Simulation summary

## ScGa5As (space group Cmcm)
DFT-r2SCAN results
volume: 20.2 Å³/atom

## WIrSe<sub>5</sub> (space group P1, triclinic), NM calculation
r2SCAN+rVV10 results
volume: 21.8 Å³/atom